Computed values

| formula | space group | case | theory | remark | result |
|---|---|---|---|---|---|
| B2 AlOs(110) surface | - | 10.6 Å thick | r²SCAN+rVV10 | - | D(E) averaged from about 0.2 eV below to about 0.2 eV above EF 0.857 states/eV per atom |
| ZnRu2Y3 | P4/mmm, No. 123 | - | HSEsol | - | D(E) averaged from about 0.2 eV below to about 0.2 eV above EF 0.530 states/eV per atom |
| Al2Mn3B2 | Cmmm, No. 65 | - | DFT (PBEsol) | doubtful | D(E) averaged from about 0.2 eV below to about 0.2 eV above EF 0.601 states/eV per atom |
| AlMo2C | R3m, No. 160 | - | DFT (r2SCAN) | - | D(E) averaged from about 0.2 eV below to about 0.2 eV above EF 0.513 states/eV per atom; average Fermi velocity 4.536 10⁵ m/s |
| Ag2ZrHf(110) surface | P4mm, No. 99 | 7.3 Å thick | hybrid DFT (HSE06) | - | D(E) averaged from about 0.2 eV below to about 0.2 eV above EF 0.631 states/eV per atom |
| Ag2Au8Cr(010) surface | P-1, No. 2 | 9.8 Å thick | hybrid DFT (HSE06) | not the ground state; doubtful | D(E) averaged from about 0.2 eV below to about 0.2 eV above EF 0.216 states/eV per atom |
| TiMn2Ga5 | I4/mmm | (100) surface, 5.7 Å film | vdW-DF-C09 | - | D(E) averaged from about 0.2 eV below to about 0.2 eV above EF 0.764 states/eV per atom; DOS spin polarization near EF -15.30 %; maximum spin magnetic moment on a single atom 3.110 μ_B |
| HfVGa | - | (100) film, about 9 Å thick (on the ordered crystal's own axes) | HSE12s | - | D(E) averaged from about 0.2 eV below to about 0.2 eV above EF 0.693 states/eV per atom |
| Mg2HfPt3 | P-3m1 | (10-10) surface, 3.9 Å film | hybrid DFT (HSE06) | doubtful | D(E) averaged from about 0.2 eV below to about 0.2 eV above EF 0.177 states/eV per atom |
| CoHf3Ge2(001) surface | Pnma, No. 62 | 5.1 Å thick | hybrid DFT (HSE06) | - | D(E) averaged from about 0.2 eV below to about 0.2 eV above EF 0.557 states/eV per atom |
| Ag5F6(010) surface | C2/m, No. 12 | 14.6 Å thick | DFT (r2SCAN) | - | D(E) averaged from about 0.2 eV below to about 0.2 eV above EF 0.509 states/eV per atom |
| PoSe3(001) surface | Im-3m, No. 229 | 14.7 Å thick | hybrid DFT (HSE06) | - | D(E) averaged from about 0.2 eV below to about 0.2 eV above EF 0.481 states/eV per atom |
| LaRhNiSnAs | P4/nmm | (100) surface, 8.6 Å film | DFT (r2SCAN) | - | D(E) averaged from about 0.2 eV below to about 0.2 eV above EF 0.727 states/eV per atom |
| SnZr8 | - | (110)-oriented film, approximately 14 Å thick, {100} in cubic notation, with scandium replacing the outermost zirconium | HSEsol | - | D(E) averaged from about 0.2 eV below to about 0.2 eV above EF 1.087 states/eV per atom |
| SnCa4P(101) surface | P4/mmm, No. 123 | 8.2 Å thick | DFT (PBEsol) | - | D(E) averaged from about 0.2 eV below to about 0.2 eV above EF 0.454 states/eV per atom |
| Sn2Au2PdSb2 | C2/m, No. 12 | - | r²SCAN+SOC | - | D(E) averaged from about 0.2 eV below to about 0.2 eV above EF 0.413 states/eV per atom |